Simulation summary

K₂IrCl₂Br₄ (I4/mmm, No. 139) was studied in r2SCAN, where its formation enthalpy equals -1.27 eV/atom.
Within HSE06, CrMnAs₂ (Pmn2₁, No. 31) (remark: doubtful: it relaxed to a cell whose proportions differ from the given one's by over 8%) is found to have a formation enthalpy of -0.43 eV/atom.
Sr₂Mg₂ZnHg₃Si₄ (Cm, No. 8) was studied in r2SCAN, where its formation enthalpy equals -0.21 eV/atom.
SrNiPdSi (P-6m2) was studied in HSE06 (remark: doubtful: it includes the strain energy of another functional's geometry), where its formation enthalpy equals -0.63 eV/atom.
TaW₂Ti₄V₂ (C2/m, No. 12) was studied in r2SCAN, where its formation enthalpy equals 0.02 eV/atom.
Pb₃Sb₂O₈ (C2/m, No. 12) was studied in rev-vdW-DF2, where its formation enthalpy equals -1.33 eV/atom.
Within PET-OMat-S (machine-learned potential), IrNi3Ge2Si2 (Pm) is found to have a formation enthalpy of -0.41 eV/atom.
Cs₄CrSnBr₁₂ (R3̄m, No. 166) was studied in HSE06 (remark: doubtful: it includes the strain energy of another functional's geometry), where its formation enthalpy equals -1.36 eV/atom.
Ga₂Al₂NAs₃ (P4̄m2, No. 115) was studied in HSE06 (remark: doubtful: it includes the strain energy of another functional's geometry), where its formation enthalpy equals -0.36 eV/atom.
Sc₃Ni₂Ag₃ (P6̄2m, No. 189) was studied in PBEsol, where its formation enthalpy equals -0.38 eV/atom.
Within r2SCAN, Hf₄TiTa (Amm2, No. 38) is found to have a formation enthalpy of 0.18 eV/atom.
Within PBE+U, Mn2Cu3CoO6 (C2/m) is found to have a formation enthalpy of -1.38 eV/atom.